Simulation summary

| compound | system | theory | remark | emission FWHM at 0 K for hole capture in charge state +2 [eV] |
|---|---|---|---|---|
| monoclinic hafnium oxide | nearest-neighbor F_O–Va_O pair, on the O site with 3 Hf neighbours at a mean 2.08 Å and the O site with 3 Hf neighbours at a mean 2.08 Å, net spin 0 μB at charge +3 and 1 μB at charge +2 | r²SCAN | the pair isn't bound at some charges; the host also self-traps holes; such values missed their lab check | 0.50 |